Simulation summary

BaPd2In3 in Cmcm, element: In / r²SCAN, harmonic / 1D u_rms(In) at 298 K (r2SCAN): 0.107 angstrom
ZnInAlO4 in Cmcm / r²SCAN, harmonic / 1D u_rms(In) at 298 K (r2SCAN): 0.0637 angstrom
ZnIn2Te4 in I-4 / r²SCAN, harmonic / 1D u_rms(In) at 298 K (r2SCAN): 0.1254 angstrom
hexagonal Zr2InN in P6_3/mmc, element: In / r²SCAN, harmonic / 1D u_rms(In) at 298 K (r2SCAN): 0.085 angstrom